MACE-MPA-0 (machine-learned potential) predicts that PdS2 (palladium disulfide) (space group P-3m1, No. 164) (remark: doubtful: it includes the strain energy of another functional's geometry) has a relative energy vs. the Pbca polymorph of 123.7 meV/atom.